First-principles data

We ran DFT (PBE) on ZnMn₃Te₄ (space group P-3m1, trigonal) (constrained to the CdMn₃Te₄ lattice) and found that its average nearest-neighbor distance ⟨d_NN⟩ is 2.899 Å and its Zn-site bond length averaged over the 8 nearest neighbours is 3.027 Å.